Computed values

According to rev-vdW-DF2, RuO₄ adsorbed on NH-precovered Ru(101̄5) with 8.9 NH per nm² (simulation cell of 1.35 nm² in the surface plane) (remark: the layer rearranges into a higher form than its reference, and a lower one may exist) has a d_min(Ru_ads-Ru_surf) of 2.55 Å, a d(O_ads–Ru_surf), shortest of 1.96 Å and a longest ruthenium-oxygen bond length in the adsorbate of 2.06 Å. According to rev-vdW-DF2, Ru(PF₃)₂ on the Al/Ru-terminated (110) surface of RuAl (remark: a pose with a barely broken bond is lower; some starts fell apart, so it may be short-lived) has a d_min(Ru_ads-Ru_surf) of 2.39 Å, a d(Ru_ads–Al_surf), shortest of 2.46 Å, a d(P_ads–Ru_surf), shortest of 2.17 Å, a longest ruthenium-phosphorus bond length in the adsorbate of 2.92 Å and a longest fluorine-phosphorus bond length in the adsorbate of 1.63 Å.